Simulation summary

Sr2FeO3Br in P4/nmm, ultrathin sheet, 1 layer by rev-vdW-DF2 -> workfunction 5.1 eV
CaNi2O5 in Pmmn, (100) facet, 8.9 Å film by PET-OMat-S (machine-learned potential) -> γ_surf 0.7 J/m2